| Compound | Space group | Functional | Imaginary part of the film's refractive index at 365 nm | Thin-film refractive index (n) at λ = 365 nm |
|---|---|---|---|---|
| Pd₄Rh | I4/m | r2SCAN, with independent particles | 3.14 | 1.33 |
| Pt₂Ti | I4/mmm | r2SCAN, with independent particles | 4.10 | 3.06 |
| ScFeB4 | Pbam | r2SCAN, with independent particles | 2.33 | 2.95 |
| Sn₂Mg₂AsP₃ | C2 | r2SCAN with the gap of HSE06, with independent particles | 0.93 | 3.36 |
| HfSe | P-6m2 | r2SCAN+rVV10, with independent particles | 2.19 | 2.71 |
| CaHfPt2 | P4/mmm | r2SCAN, with independent particles | 1.40 | 2.13 |
| Hf₂CO | R-3m | r2SCAN, with independent particles | 1.37 | 1.50 |
| CrFeMgO₄ | P4₁22 | r2SCAN+U with the gap of HSE06, with independent particles | 0.08 | 2.51 |
| Y4ZnGa3 | Im-3m | r2SCAN, with independent particles | 2.96 | 1.70 |
| Al₃Sc₉O₂ | P-3m1 | r2SCAN, with independent particles | 2.02 | 1.89 |
| Al₂Cd₉La | I4₁/amd | r2SCAN, with independent particles | 3.82 | 1.25 |
| CuMoTi₂ | P4/mmm | r2SCAN, with independent particles | 2.94 | 2.85 |
| FeY₃Ge₃ | C2/m | r2SCAN, with independent particles | 2.20 | 2.75 |
| ZrCaRbF₇ | Cmcm | r2SCAN with the gap of HSE06, with independent particles | 0.00 | 1.47 |
| LaCoGe | P4/nmm | r2SCAN, with independent particles | 2.04 | 2.56 |
| V₂Si₂O₇ | P-1 | r2SCAN+U with the gap of HSE06, with independent particles | 0.07 | 2.00 |